Calculated properties

Q: What does detailed balance with unit sticking on rev-vdW-DF2 give for adsorbed C6H6 on silicon-terminated MoSi2(10-11) (hexagonal polymorph) (remark: this method missed its lab check on binding energies)?
A: The log10 k_des (s⁻¹) at 200 °C is 10.4, the log10 k_des (s⁻¹) at 300 °C is 11.1 and the log10 k_des (s⁻¹) at 400 °C is 11.6.

Task: estimate the detailed balance with unit sticking on optB88-vdW//rev-vdW-DF2 result for Mo(111) with adsorbed CH2CO (remark: the same calculation in rev-vdW-DF2 missed its lab check on binding energies).
Answer: log10 k_des (s⁻¹) at 200 °C -10.4, log10 k_des (s⁻¹) at 300 °C -5.6 and log10 k_des (s⁻¹) at 400 °C -2.2